Relaxed structures from a DFT study of Fe on B's site at the B core of the 30° Shockley partial in BAs (F-43m)

They can include metastable forms and reference structures, such as a clean host or a free molecule. Learned potentials proposed many of the starting structures, and made any amorphous part.

The defect in the perfect supercell (As288B287Fe, net moment 1 μB), relaxed in r2SCAN:
576
Lattice="17.5808 -16.5754 0 17.5808 16.5754 0 0 0 13.5337" pbc="T T T"
As 17.581 -14.502 0
B 19.534 -13.813 0
As 13.674 -11.738 0
As 19.533 -11.741 0.001
B 21.486 -11.052 0
B 15.628 -11.049 0
As 9.767 -8.977 0
As 15.628 -8.977 0
As 21.486 -8.979 0
B 11.721 -8.287 0
B 17.581 -8.287 0
B 23.44 -8.289 0
As 11.721 -6.215 0
As 17.582 -6.215 0
B 7.814 -5.525 0
B 13.674 -5.525 0
B 19.536 -5.525 0
B 25.405 -5.521 0.001
As 7.814 -3.454 0
As 13.675 -3.454 0
As 19.537 -3.453 0
As 25.406 -3.446 -0.001
B 3.906 -2.763 0
B 9.767 -2.764 0
B 15.629 -2.764 0
B 21.49 -2.762 -0.001
As 3.905 -0.692 0
As 9.767 -0.692 0
As 15.629 -0.692 0
As 21.49 -0.69 0
As 27.348 -0.681 0.002
As 33.209 -0.686 -0.001
B 0 0.002 0
B 5.859 -0.003 0
B 11.721 -0.002 0
B 17.582 -0.001 0
B 23.443 0.001 0
B 29.302 0.004 -0.001
As 5.857 2.068 0
As 11.721 2.069 0
As 17.582 2.071 0
As 23.442 2.073 0
As 29.302 2.076 0.001
B 7.812 2.756 0.001
B 13.676 2.757 0
B 19.535 2.763 0
B 25.395 2.765 0
B 31.256 2.766 0
As 7.808 4.826 0
As 13.676 4.828 0.003
As 19.535 4.835 0
As 25.394 4.837 0
B 15.629 5.526 -0.001
B 21.488 5.526 0
B 27.348 5.526 0
As 9.739 7.579 0.041
As 15.634 7.599 0.003
As 21.488 7.598 0
B 11.739 8.27 0.038
B 17.585 8.29 0.001
B 23.441 8.289 0
As 11.735 10.361 0.021
As 17.581 10.362 0
As 23.441 10.36 0
B 19.535 11.051 0
As 19.533 13.123 0
B 15.626 13.818 0
B 16.604 -13.812 1.692
As 16.604 -11.74 1.692
As 22.463 -11.742 1.692
B 12.697 -11.048 1.692
B 18.557 -11.05 1.692
As 12.697 -8.977 1.692
As 18.557 -8.978 1.692
As 24.411 -8.978 1.696
B 8.791 -8.287 1.692
B 14.651 -8.287 1.692
B 20.51 -8.287 1.692
B 26.358 -8.273 1.71
As 8.791 -6.215 1.692
As 14.652 -6.215 1.691
As 20.512 -6.215 1.691
As 26.37 -6.206 1.693
B 10.744 -5.525 1.692
B 16.605 -5.525 1.691
B 22.466 -5.525 1.691
B 28.317 -5.517 1.683
As 4.883 -3.453 1.692
As 10.744 -3.454 1.692
As 16.606 -3.454 1.691
As 22.468 -3.452 1.691
As 28.321 -3.443 1.685
B 6.837 -2.764 1.692
B 12.698 -2.764 1.692
B 18.559 -2.763 1.691
B 24.421 -2.759 1.689
B 30.277 -2.761 1.689
As 0.976 -0.69 1.692
As 6.836 -0.693 1.692
As 12.698 -0.692 1.692
As 18.559 -0.691 1.691
As 24.42 -0.687 1.692
As 30.278 -0.688 1.691
B 2.929 0 1.692
B 8.79 -0.003 1.692
B 14.652 -0.003 1.692
B 20.512 0 1.691
B 26.371 0.009 1.694
B 32.231 0.002 1.692
As 2.929 2.072 1.692
As 8.789 2.068 1.693
As 14.652 2.069 1.692
As 20.512 2.072 1.692
As 26.371 2.078 1.693
As 32.231 2.074 1.692
B 4.883 2.761 1.692
B 10.743 2.756 1.693
B 16.605 2.762 1.692
B 22.465 2.764 1.692
B 28.325 2.765 1.692
As 10.745 4.827 1.695
As 16.605 4.834 1.692
As 22.465 4.836 1.692
As 28.325 4.837 1.692
B 6.836 5.524 1.693
B 12.701 5.508 1.698
B 18.558 5.526 1.692
B 24.418 5.527 1.692
As 12.704 7.575 1.705
As 18.559 7.598 1.693
As 24.418 7.598 1.692
B 14.65 8.289 1.69
B 20.512 8.289 1.692
As 14.647 10.363 1.689
As 20.511 10.361 1.692
B 16.603 11.052 1.691
B 22.464 11.051 1.692
As 16.603 13.124 1.691
B 18.557 13.813 1.692
As 17.58 -14.503 3.383
B 19.533 -13.813 3.384
As 13.674 -11.739 3.384
As 19.533 -11.741 3.383
B 15.627 -11.049 3.384
B 21.486 -11.05 3.384
As 9.767 -8.977 3.383
As 15.627 -8.977 3.383
As 21.485 -8.978 3.384
B 11.721 -8.287 3.383
B 17.58 -8.287 3.383
B 23.436 -8.286 3.386
As 11.721 -6.215 3.383
As 17.581 -6.216 3.383
As 23.441 -6.214 3.384
B 7.814 -5.525 3.383
B 13.675 -5.525 3.383
B 19.535 -5.525 3.383
B 25.394 -5.521 3.384
As 7.814 -3.454 3.383
As 13.675 -3.454 3.383
As 19.536 -3.453 3.383
As 31.253 -3.45 3.382
As 25.396 -3.448 3.383
B 3.906 -2.763 3.384
B 9.767 -2.764 3.384
B 15.629 -2.764 3.383
B 21.49 -2.762 3.382
B 27.35 -2.758 3.382
As 3.906 -0.691 3.384
As 9.767 -0.693 3.384
As 15.629 -0.693 3.383
As 21.489 -0.69 3.383
As 27.347 -0.686 3.384
As 33.207 -0.689 3.383
B -0.001 0.001 3.384
B 5.86 -0.001 3.384
B 11.721 -0.003 3.384
B 17.582 -0.001 3.383
B 23.442 0.002 3.383
B 29.302 0.002 3.383
As 5.859 2.071 3.384
As 11.721 2.068 3.385
As 17.582 2.071 3.383
As 23.442 2.074 3.384
As 29.301 2.074 3.384
B 7.813 2.761 3.384
B 13.676 2.755 3.386
B 19.535 2.763 3.383
B 25.394 2.767 3.385
B 31.255 2.764 3.384
As 7.812 4.833 3.384
As 13.677 4.826 3.388
As 19.535 4.835 3.383
As 25.394 4.838 3.384
B 9.765 5.525 3.383
B 15.628 5.525 3.384
B 21.488 5.526 3.383
B 27.348 5.527 3.384
As 9.765 7.598 3.388
As 15.627 7.598 3.384
As 21.488 7.598 3.384
B 11.718 8.289 3.383
B 17.581 8.289 3.383
B 23.441 8.289 3.384
As 11.719 10.362 3.379
As 17.579 10.361 3.384
As 23.441 10.36 3.383
B 13.671 11.053 3.381
B 19.534 11.051 3.384
As 19.533 13.123 3.383
B 15.626 13.814 3.383
B 16.604 -13.812 5.075
As 16.604 -11.74 5.075
As 22.463 -11.741 5.075
B 12.697 -11.049 5.075
B 18.557 -11.05 5.075
As 12.697 -8.977 5.075
As 18.556 -8.978 5.075
As 24.415 -8.978 5.075
B 8.791 -8.287 5.075
B 14.651 -8.287 5.075
B 20.508 -8.287 5.075
B 26.368 -8.285 5.075
As 8.791 -6.215 5.075
As 14.651 -6.216 5.075
As 20.511 -6.215 5.075
As 26.371 -6.212 5.075
B 10.744 -5.525 5.075
B 16.605 -5.525 5.075
B 22.464 -5.523 5.075
B 28.324 -5.524 5.075
As 4.883 -3.453 5.075
As 10.744 -3.454 5.075
As 16.606 -3.454 5.075
As 22.466 -3.451 5.075
As 28.324 -3.45 5.075
B 6.837 -2.763 5.075
B 12.698 -2.764 5.075
B 18.559 -2.763 5.075
B 24.419 -2.76 5.075
B 30.278 -2.761 5.075
As 0.976 -0.69 5.075
As 6.837 -0.692 5.075
As 12.699 -0.694 5.075
As 18.559 -0.691 5.075
As 24.419 -0.688 5.075
As 30.277 -0.689 5.075
B 2.929 0 5.075
B 8.79 -0.002 5.075
B 14.653 -0.005 5.075
B 20.512 0 5.075
B 26.371 0.004 5.075
B 32.231 0.001 5.075
As 2.929 2.072 5.075
As 8.79 2.07 5.075
As 14.654 2.065 5.075
As 20.512 2.072 5.075
As 26.371 2.076 5.075
As 32.231 2.073 5.075
B 4.883 2.762 5.075
B 10.743 2.761 5.075
B 16.605 2.761 5.075
B 22.465 2.764 5.075
B 28.325 2.765 5.075
As 10.743 4.833 5.075
As 16.606 4.834 5.075
As 22.465 4.836 5.075
As 28.325 4.836 5.075
B 6.835 5.525 5.075
B 12.697 5.523 5.075
B 18.558 5.526 5.075
B 24.417 5.528 5.075
As 12.697 7.598 5.075
As 18.558 7.598 5.075
As 24.418 7.599 5.075
B 14.649 8.29 5.075
B 20.511 8.289 5.075
As 14.648 10.362 5.075
As 20.51 10.36 5.075
B 16.602 11.051 5.075
B 22.464 11.051 5.075
As 16.602 13.124 5.075
B 18.557 13.813 5.075
As 17.58 -14.503 6.767
B 19.533 -13.813 6.767
As 13.674 -11.739 6.767
As 19.533 -11.741 6.767
B 15.627 -11.049 6.767
B 21.486 -11.05 6.766
As 9.767 -8.977 6.767
As 15.627 -8.978 6.767
As 21.485 -8.978 6.766
B 11.721 -8.287 6.767
B 17.58 -8.287 6.767
B 23.436 -8.286 6.764
As 11.721 -6.215 6.767
As 17.582 -6.216 6.767
As 23.441 -6.214 6.766
B 7.814 -5.525 6.767
B 13.675 -5.525 6.767
B 19.535 -5.525 6.767
B 25.394 -5.521 6.766
As 7.814 -3.454 6.767
As 13.675 -3.454 6.767
As 19.536 -3.453 6.767
As 31.253 -3.451 6.769
As 25.396 -3.448 6.768
B 3.906 -2.763 6.767
B 9.767 -2.764 6.767
B 15.629 -2.764 6.767
B 21.49 -2.762 6.768
B 27.35 -2.759 6.769
As 3.906 -0.691 6.767
As 9.767 -0.693 6.766
As 15.629 -0.693 6.767
As 21.489 -0.69 6.767
As 27.347 -0.686 6.767
As 33.207 -0.69 6.767
B -0.001 0.001 6.767
B 5.86 -0.001 6.767
B 11.721 -0.003 6.766
B 17.582 -0.001 6.767
B 23.442 0.002 6.767
B 29.302 0.002 6.767
As 5.859 2.071 6.766
As 11.721 2.068 6.765
As 17.582 2.071 6.767
As 23.442 2.074 6.767
As 29.301 2.074 6.767
B 7.813 2.761 6.766
B 13.676 2.755 6.764
B 19.535 2.763 6.767
B 25.394 2.767 6.766
B 31.255 2.764 6.767
As 7.812 4.833 6.766
As 13.677 4.825 6.761
As 19.535 4.835 6.767
As 25.394 4.838 6.766
B 9.765 5.525 6.766
B 15.628 5.525 6.766
B 21.488 5.526 6.767
B 27.348 5.527 6.767
As 9.765 7.598 6.762
As 15.627 7.598 6.766
As 21.488 7.598 6.767
B 11.718 8.289 6.766
B 17.581 8.289 6.766
B 23.441 8.289 6.767
As 11.719 10.362 6.771
As 17.579 10.361 6.767
As 23.441 10.36 6.767
B 13.671 11.052 6.77
B 19.534 11.051 6.767
As 19.533 13.123 6.767
B 15.626 13.814 6.767
B 26.358 -8.273 8.44
As 12.704 7.574 8.444
B 16.604 -13.812 8.458
As 16.604 -11.74 8.458
As 22.463 -11.742 8.458
B 12.697 -11.048 8.458
B 18.557 -11.05 8.458
As 12.697 -8.977 8.459
As 18.557 -8.978 8.458
As 24.411 -8.978 8.454
B 8.791 -8.287 8.459
B 14.651 -8.287 8.459
B 20.51 -8.287 8.458
As 8.791 -6.215 8.459
As 14.652 -6.215 8.459
As 20.512 -6.215 8.459
As 26.37 -6.206 8.457
B 10.744 -5.525 8.459
B 16.605 -5.525 8.459
B 22.466 -5.525 8.459
B 28.317 -5.518 8.467
As 4.883 -3.453 8.458
As 10.744 -3.454 8.459
As 16.606 -3.454 8.459
As 22.468 -3.452 8.46
As 28.321 -3.444 8.466
B 6.837 -2.764 8.458
B 12.698 -2.764 8.459
B 18.559 -2.763 8.459
B 24.421 -2.76 8.462
B 30.277 -2.761 8.461
As 0.976 -0.69 8.459
As 6.836 -0.693 8.458
As 12.698 -0.692 8.458
As 18.559 -0.691 8.459
As 24.42 -0.687 8.459
As 30.278 -0.688 8.459
B 2.929 0 8.458
B 8.79 -0.003 8.458
B 14.652 -0.003 8.458
B 20.512 0 8.459
B 26.371 0.008 8.457
B 32.231 0.002 8.459
As 2.929 2.071 8.458
As 8.789 2.068 8.457
As 14.652 2.069 8.457
As 20.512 2.072 8.459
As 26.371 2.078 8.457
As 32.231 2.074 8.458
B 4.883 2.761 8.458
B 10.743 2.756 8.457
B 16.605 2.762 8.459
B 22.465 2.764 8.459
B 28.325 2.765 8.458
As 10.745 4.827 8.455
As 16.605 4.834 8.458
As 22.465 4.836 8.459
As 28.325 4.837 8.458
B 6.836 5.524 8.457
B 12.701 5.508 8.451
B 18.558 5.526 8.458
B 24.418 5.527 8.459
As 18.559 7.598 8.457
As 24.418 7.598 8.459
B 14.651 8.289 8.459
B 20.512 8.289 8.458
As 14.647 10.362 8.461
As 20.511 10.361 8.458
B 16.603 11.051 8.459
B 22.464 11.051 8.458
As 16.603 13.124 8.46
B 18.557 13.813 8.458
As 19.533 -11.741 10.15
B 21.486 -11.052 10.15
B 23.44 -8.289 10.149
B 25.405 -5.52 10.149
As 27.349 -0.682 10.149
B 5.859 -0.003 10.15
As 5.857 2.068 10.15
As 11.721 2.069 10.149
As 29.302 2.076 10.15
B 7.812 2.756 10.149
As 7.808 4.826 10.149
As 13.677 4.828 10.147
As 9.74 7.58 10.109
As 15.634 7.599 10.147
B 11.739 8.27 10.11
B 17.585 8.29 10.149
As 11.735 10.359 10.129
As 17.581 10.362 10.15
As 17.581 -14.502 10.15
B 19.534 -13.813 10.15
As 13.674 -11.738 10.15
B 15.628 -11.049 10.15
As 9.767 -8.977 10.15
As 15.628 -8.977 10.15
As 21.486 -8.979 10.15
B 11.721 -8.287 10.15
B 17.581 -8.287 10.15
As 11.721 -6.215 10.15
As 17.582 -6.215 10.15
As 23.447 -6.216 10.152
B 7.814 -5.525 10.15
B 13.675 -5.525 10.15
B 19.536 -5.525 10.151
As 7.814 -3.454 10.15
As 13.675 -3.454 10.15
As 19.537 -3.453 10.15
As 25.405 -3.446 10.152
As 31.252 -3.442 10.158
B 3.906 -2.763 10.15
B 9.767 -2.764 10.15
B 15.629 -2.764 10.15
B 21.49 -2.762 10.151
B 27.357 -2.753 10.164
As 3.905 -0.692 10.15
As 9.767 -0.692 10.15
As 15.629 -0.692 10.15
As 21.49 -0.69 10.15
As 33.209 -0.686 10.151
B 0 0.002 10.15
B 11.721 -0.003 10.15
B 17.582 -0.001 10.15
B 23.443 0.001 10.151
B 29.302 0.003 10.151
As 17.582 2.071 10.15
As 23.442 2.073 10.15
B 13.676 2.757 10.15
B 19.535 2.763 10.15
B 25.395 2.765 10.15
B 31.256 2.765 10.15
As 19.535 4.835 10.15
As 25.394 4.837 10.15
B 9.766 5.508 10.151
B 15.629 5.526 10.151
B 21.488 5.526 10.15
B 27.348 5.526 10.15
As 21.488 7.598 10.15
B 23.441 8.289 10.15
As 23.441 10.36 10.15
B 13.673 11.058 10.16
B 19.535 11.051 10.15
As 19.533 13.123 10.15
B 15.626 13.817 10.15
B 16.606 -13.808 11.842
As 22.455 -11.753 11.842
As 16.605 -11.738 11.842
B 12.697 -11.049 11.842
B 18.558 -11.048 11.842
As 12.697 -8.977 11.842
As 18.558 -8.977 11.842
As 24.397 -9.01 11.842
B 8.791 -8.287 11.842
B 14.651 -8.287 11.842
B 20.512 -8.287 11.842
B 26.316 -8.312 11.842
As 8.79 -6.215 11.842
As 14.651 -6.215 11.842
As 20.514 -6.215 11.842
As 26.34 -6.235 11.842
B 10.744 -5.525 11.842
B 16.605 -5.525 11.842
B 22.47 -5.524 11.842
As 4.883 -3.453 11.842
As 10.744 -3.454 11.842
As 16.606 -3.454 11.842
As 22.469 -3.452 11.842
As 28.333 -3.457 11.843
B 6.837 -2.764 11.842
B 12.698 -2.764 11.842
B 18.559 -2.763 11.842
B 24.423 -2.762 11.842
B 30.268 -2.746 11.842
As 0.975 -0.691 11.842
As 6.836 -0.692 11.842
As 12.698 -0.692 11.842
As 18.559 -0.691 11.842
As 24.42 -0.69 11.842
As 30.283 -0.678 11.842
B 2.928 -0.003 11.842
B 8.79 -0.003 11.842
B 14.652 -0.003 11.842
B 20.513 0 11.842
B 26.373 0.002 11.842
B 32.235 0.011 11.842
As 2.926 2.068 11.842
As 8.789 2.069 11.842
As 14.653 2.068 11.842
As 20.512 2.072 11.842
As 26.371 2.075 11.842
As 32.234 2.079 11.842
B 4.878 2.754 11.842
B 10.744 2.759 11.842
B 16.605 2.762 11.842
B 22.465 2.764 11.842
B 28.325 2.764 11.842
As 10.743 4.832 11.842
As 16.606 4.834 11.842
As 22.465 4.836 11.842
As 28.325 4.836 11.842
B 6.823 5.502 11.842
B 12.695 5.509 11.842
B 18.559 5.526 11.842
B 24.418 5.527 11.842
As 12.746 7.582 11.841
As 18.559 7.598 11.842
As 24.418 7.598 11.842
B 14.673 8.304 11.842
B 20.512 8.289 11.842
Fe 10.752 9.18 11.842
As 14.654 10.37 11.842
As 20.511 10.361 11.842
B 16.606 11.054 11.842
B 22.464 11.051 11.842
As 16.603 13.126 11.842
B 18.556 13.813 11.842
As 23.447 -6.216 13.532
As 31.252 -3.442 13.527
B 27.357 -2.752 13.522
B 9.766 5.508 13.532
B 13.673 11.059 13.524
